Calculated properties

ordered Cd0.2Zn0.8Se0.8Te0.2 (Imm2), pressure: 1 GPa by Stillinger-Weber (force field) => V/N 24.4 Å³/atom